beta-gallia (space group #12), O-site C (C(O)), threefold O site bonded to two tetrahedral Ga, defect charge -1, open shell with 1 unpaired electron by HSE06 → interatomic separation r(C-Ga) for the 2 Ga atoms closest to C 1.87 Å, C–Ga bond-stretching stiffness for each of the 2 Ga atoms closest to C 17.2 eV/Å², separation between carbon and its 3rd closest neighbouring gallium atom 1.90 Å, C–Ga bond-stretching force constant k (3rd closest Ga atom) 15.2 eV/Å²